Calculated properties

Crystal & Symmetry & Case & Method & Remark & Result \\
\hline
diamond cubic Si & Fd-3m & interstitial vanadium (V, which isn't a vacancy), charge 0, spin 5/2, about Td symmetry, nucleus: Si with 4 Si at 2.35 to 2.36 Å, 8.18 Å from the atom with the most spin, mean of 12 alike & PBEsol on HSE06 geometries & the ground state is unsure; the isotropic part lacks core polarization & isotropic ²⁹Si hyperfine coupling a -1.72 MHz; axial ²⁹Si hyperfine coupling b (A∥ = a + 2b) -0.13 MHz \\
α-quartz SiO2 & P3221 & Ge on Si's site next to N on O's site, charge +1, spin 1, about C1 symmetry, nucleus: O with 1 Si at 1.63 Å and 1 Ge at 1.71 Å, 2.7 Å from the atom with the most spin & HSE06 & - & net p spin on the atom (in its PAW sphere) 0.028 electrons \\
fluorinated β-phase Ga₂O₃(010) with 11.6 F per square nanometre & - & ligand transfer F* + BCl3 → Cl* + BFCl2, which hands Cl to a top Ga atom (originally bonded to 3 F and 2 O; already with 1 Cl in place of as many F), A = 1.37 nm² per surface cell & ωB97M-V//r2SCAN+rVV10 & not checked against measurements; the surface is metastable, as it has a lower form & adsorption energy before reaction (negative if bound) -1.30 eV \\
clean Si(001)-(2×1) apart from the reaction site & - & reaction H* + Cl* → HCl(g) (recombinative desorption) at the two atoms of one dimer (Si-H and Ge-Cl), lateral cell area of 2.36 nm² & r2SCAN+rVV10 & - & zero-point correction to the reaction energy (to the separated products) -0.08 eV \\
vacancy-compensated Ni-doped Pca2₁ ZrO₂, Ni on 3.12% of cation sites and vacancies on 1.56% of O sites & - & zero pressure, single Zr₃₁NiO₆₃ SQS realization, lowest switching path found with all atoms free to move independently, 32 f.u. & HSE06 on r2SCAN+rVV10 geometries & - & calculated band gap (at the transition state) 4.5 eV \\
anatase TiO2 & I41/amd & Y on Ti's site, with the pure elements as reservoirs & r2SCAN with HSE06 band edges & not checked against measurements & formation energy with Fermi level in mid gap 1.43 eV; most stable charge with Fermi level in mid gap -1 e \\
m-zirconium dioxide & - & Au at the Zr position (Au_Zr) & r2SCAN with HSE06 band edges & spin-orbit coupling matters here, and is left out; less sure for a partly filled d or f shell; a charge may not be stable; the host's gap may be too narrow & transition level above valence band (-1/-2) 3.31 eV; transition level below conduction band (-1/-2) 1.90 eV; transition level above valence band (-2/-3) 3.37 eV; transition level below conduction band (-2/-3) 1.84 eV \\
tungsten adatom on a free-standing trigonal-prismatic (2H) WSe₂ monolayer & - & - & rev-vdW-DF2 & the same atoms are lower as another defect; such values missed their lab check & transition level above valence band (0/-1) 1.33 eV; transition level below conduction band (0/-1) 0.27 eV; transition level relative to the vacuum level (0/-1) -3.98 eV; transition level above valence band (-1/-2) 2.02 eV; transition level below conduction band (-1/-2) -0.43 eV; transition level relative to the vacuum level (-1/-2) -3.29 eV \\
gas-phase DEA reaction NbBr₅ + e⁻ → NbBr₄ + Br⁻ & - & - & PBE0-D3(BJ)//ωB97X-D3(BJ) & not checked against measurements & thermochemical threshold energy at 0 K -1.07 eV \\
free pair of neutral hafnium and tantalum atoms & - & lowest state found, E(AB) − E(A) − E(B) & scalar-relativistic PBE0 & not checked against measurements & interaction energy (0.9 Å apart) 432.3 eV; interaction energy (1 Å apart) 255.3 eV \\
the gas-phase dissociation GeMe3(O2CH)⁺ → GeMe3⁺ + O2CH & - & - & ωB97M-V//ωB97X-D3(BJ) & not checked against measurements & dissociation energy at 0 K 1.72 eV \\
vacancy-compensated Ca-doped Pca2₁ HfO₂, Ca on 3.12% of cation sites and vacancies on 1.56% of O sites & - & zero pressure, single Hf₃₁CaO₆₃ SQS realization, lowest switching path found with all atoms free to move independently, 32 f.u. & r2SCAN+rVV10 & not checked against measurements & switching barrier 56.2 meV per formula unit \\
amorphous 1:1:2 indium-gallium-zinc oxide & - & O atom (bonded to 1 Ga and 2 Zn; 3.65 Å from the defect) at interstitial H (charge -1; as a hydroxyl; nearest metals Ga at 2.4 Å, In at 2.7 Å, In at 2.8 Å, Zn at 3.0 Å and In at 3.0 Å) & HSE06 on r2SCAN geometries & such values missed their lab check; a learned potential made the glass; it may ionize in a larger cell; metals trap two of the electrons, and in HSE06 such forms are almost never as stable as charge +1; includes a lasting rearrangement of the glass & quadrupole coupling C_Q of ¹⁷O 3.65 MHz \\
amorphous ternary oxide containing indium and zinc in a mole ratio of 1 to 3 & - & O atom (neighbours Zn at 1.94 Å (which has 4 O), Zn at 1.98 Å (4 O), Zn at 1.99 Å (5 O), Zn at 2.15 Å (4 O); 3.55 Å from the defect) at an O vacancy (charge 0; the missing O was bonded to 4 Zn; nearest metals Zn at 1.5 Å, Zn at 1.9 Å, Zn at 2.2 Å, Zn at 2.3 Å and Zn at 3.3 Å) & LAK with a full core hole on r2SCAN geometries & such values missed their lab check; a learned potential made the glass; includes a lasting rearrangement of the glass & shift of the onset of the O K-edge absorption (relative to the same atom without the defect) -0.17 eV; shift of the centroid of the O K-edge absorption (relative to the same atom without the defect) -0.01 eV \\
amorphous InGaZnO4 of low density (5.24 g/cm³) & - & O atom (bonded to 3 In and 1 Zn; 2.85 Å from the defect) at an O vacancy (charge 0; the missing O was bonded to 2 In and 2 Zn; nearest metals In at 2.1 Å, In at 2.1 Å, Zn at 2.5 Å, Zn at 2.6 Å and Ga at 3.7 Å) & HSE06 on r2SCAN geometries & such values missed their lab check; a learned potential made the glass; includes a lasting rearrangement of the glass & quadrupole coupling C_Q of ¹⁷O -2.07 MHz \\
vanadium on W's site in free-standing monolayer 2H-WTe2 & - & - & HSE06 & such sites, shapes and spins missed their lab check & net spin moment (charge +1) 2 μB; distance from the V atom to its nearest neighbour, Te (charge +1) 2.69 Å; Bader charge of the V atom (charge +1) 1.07 e; net spin moment (charge 0) 1 μB; distance from the V atom to its nearest neighbour, Te (charge 0) 2.66 Å; Bader charge of the V atom (charge 0) 1.06 e \\